Formula	Space group	Theory	Result
LiHf2S4	C2/m	r2SCAN	N(EF) including spin-orbit coupling 0.30 per eV per atom; cohesive energy with SOC 5.39 eV per atom
Sc4HfPt5	P4/mmm	r2SCAN	N(EF) including spin-orbit coupling 0.62 per eV per atom; cohesive energy with SOC 6.00 eV per atom
ZrTaNb2	Fm-3m	r2SCAN	N(EF) including spin-orbit coupling 1.68 per eV per atom; cohesive energy with SOC 6.36 eV per atom
Na3FeSn3S8	R-3m	r2SCAN	N(EF) including spin-orbit coupling 0.20 per eV per atom
Ta2Se3	C2/m	r2SCAN	N(EF) including spin-orbit coupling 0.35 per eV per atom
Y2Pt4In3Ge	P-4m2	r2SCAN	N(EF) including spin-orbit coupling 0.29 per eV per atom
IrPd4Pt4	I4/mmm	r2SCAN	N(EF) including spin-orbit coupling 1.48 per eV per atom
Tl2InSe3	C2/c	r2SCAN+rVV10	N(EF) including spin-orbit coupling 0.31 per eV per atom
YHfAg4	P4/mmm	r2SCAN	N(EF) including spin-orbit coupling 0.31 per eV per atom
V2WMo3	Cmmm	r2SCAN	N(EF) including spin-orbit coupling 0.48 per eV per atom
MgNb2Pt9	P4/mmm	r2SCAN	N(EF) including spin-orbit coupling 0.20 per eV per atom; cohesive energy with SOC 5.75 eV per atom
Ba2AuGa7	P4mm	r2SCAN	N(EF) including spin-orbit coupling 0.28 per eV per atom
Ni4Pt4Cu	I4/mmm	r2SCAN	N(EF) including spin-orbit coupling 1.04 per eV per atom; cohesive energy with SOC 4.80 eV per atom
Y4BiAs3	P63/mmc	r2SCAN+rVV10	N(EF) including spin-orbit coupling 0.21 per eV per atom
HfMnIr2	P4/mmm	r2SCAN	N(EF) including spin-orbit coupling 0.30 per eV per atom; cohesive energy with SOC 6.34 eV per atom
FeCo3Ir4	I4/mmm	r2SCAN	N(EF) including spin-orbit coupling 1.00 per eV per atom; cohesive energy with SOC 5.50 eV per atom
Y6Au2S	P21/c	r2SCAN	N(EF) including spin-orbit coupling 0.74 per eV per atom
TaNiSe3	P21/m	r2SCAN+rVV10	N(EF) including spin-orbit coupling 0.41 per eV per atom
RhPt6In	C2/m	r2SCAN	N(EF) including spin-orbit coupling 1.04 per eV per atom
W2CoPt8	C2/m	r2SCAN	N(EF) including spin-orbit coupling 0.73 per eV per atom; cohesive energy with SOC 5.72 eV per atom
TlFeCrS3	P21/m	r2SCAN	N(EF) including spin-orbit coupling 0.13 per eV per atom
Ba2MgAg3Bi4	P-4m2	r2SCAN+rVV10	N(EF) including spin-orbit coupling 0.13 per eV per atom
MnPt2Zn	P4/mmm	r2SCAN	N(EF) including spin-orbit coupling 0.27 per eV per atom; cohesive energy with SOC 4.40 eV per atom
Mg14VSn	Amm2	r2SCAN	N(EF) including spin-orbit coupling 0.36 per eV per atom
BaSr2Pt7B2	R-3m	r2SCAN	N(EF) including spin-orbit coupling 0.22 per eV per atom
Y6P3TeS2	C2/m	r2SCAN	N(EF) including spin-orbit coupling 0.33 per eV per atom
Sn4SbTe5	I4/m	r2SCAN+rVV10	N(EF) including spin-orbit coupling 0.47 per eV per atom
Ca3Pt8In	R3m	r2SCAN	N(EF) including spin-orbit coupling 0.45 per eV per atom
Ti4Ta4W3	C2/m	r2SCAN	N(EF) including spin-orbit coupling 0.89 per eV per atom; cohesive energy with SOC 6.50 eV per atom
Ti6CoSb2	P-62m	r2SCAN	N(EF) including spin-orbit coupling 0.58 per eV per atom
Ti2PdPtCu2In2	P-4m2	r2SCAN	N(EF) including spin-orbit coupling 0.48 per eV per atom
Sc2Pt4InAl	P-3m1	r2SCAN	N(EF) including spin-orbit coupling 0.54 per eV per atom